Simulation summary

clean a-InGaZnO₄ slab, surface O atom (bonded to 2 Ga, and to B of the adsorbate; 0.4 Å below the adsorbate-free surface's top heavy atom) beside intact adsorbed BCl3, coverage 0.86 per nm² by r2SCAN+rVV10 (remark: one small patch, and a learned potential made the glass; partly dissociated, with a bond stretched by over 18%; at best metastable, as a reacted form is lower) => shortest O–Ga bond 1.88 angstrom, longest O–Ga bond length 2.04 angstrom, length of the O-B bond to the adsorbed species 1.41 angstrom